Within hybrid DFT (HSE06), monoclinic Ta3Ag2Au in C2/m is found to have a calculated energy gap of 0.0 eV. tetragonal Hf2MoSb in P4/mmm was studied in DFT (r2SCAN), where its electron-phonon resistivity at 300 K equals 31 μΩ cm. tetragonal MgBeGeSiAs4 in I-4 (on the lattice of MnBeGeSiAs4) was studied in DFT (r2SCAN), where its ⟨dNN⟩ equals 2.346 Å and its mean Mg-site bond distance (CN = 4) equals 2.528 Å. MgTaN2 in R-3m was studied in PET-OMat-S (machine-learned potential), where its mean atomic volume equals 11 Å³/atom.